First-principles data

V2CGe (space group R3m), (11-20) face, film thickness 5.9 Å
functional: SevenNet-l3i5 (machine-learned potential)
surface energy γ: 2.2 J/m^2

Mg4GaSn (space group P4/mmm), (1 0 1) face, film thickness 7.6 Å
functional: HISS
remark: doubtful: it includes the strain energy of another functional's geometry
surface energy γ: 0.6 J/m^2

Rh2CuAl8 (space group C2/m), (010) surface, 20.4 Å film
functional: HSE06
remark: doubtful: it includes the strain energy of another functional's geometry
surface energy γ: 1.2 J/m^2

Au2AgZn4 (space group R-3m), (10-11) face, film thickness 7.4 Å
functional: r2SCAN
surface energy γ: 1.0 J/m^2

LaPdAg2In4 (space group R-3m), (10-10) face, film thickness 6.7 Å
functional: PBEsol
surface energy γ: 0.9 J/m^2

La2ZnSi (space group P21/m), (0 1 0) face, film thickness 10.3 Å
functional: MACE-MPA-0 (machine-learned potential)
surface energy γ: 0.9 J/m^2

TiTaMo2 (space group P4mm), (1 1 0) face, film thickness 4.4 Å
functional: HISS
remark: doubtful: it includes the strain energy of another functional's geometry
surface energy γ: 2.8 J/m^2

YScPd2Ga2 (space group P-3m1), (11-20) face, film thickness 8.8 Å
functional: PET-OMat-S (machine-learned potential)
surface energy γ: 1.3 J/m^2

Hf5N4 (space group I4/m), (100) surface, 10.6 Å film
functional: HSE06
remark: doubtful: it includes the strain energy of another functional's geometry
surface energy γ: 2.2 J/m^2

Ca2AlGeAs (space group P21/m), (0 1 0) face, film thickness 16.9 Å
functional: SevenNet-0 (machine-learned potential)
surface energy γ: 0.7 J/m^2

La3Pt2Cu4 (space group C2/m), (1 1 0) face, film thickness 7.9 Å
functional: r2SCAN
surface energy γ: 1.2 J/m^2

TiMo2Al (space group F-43m), (1 1 0) face, film thickness 6.6 Å
functional: vdW-DF-cx
remark: doubtful: it includes the strain energy of another functional's geometry
surface energy γ: 2.6 J/m^2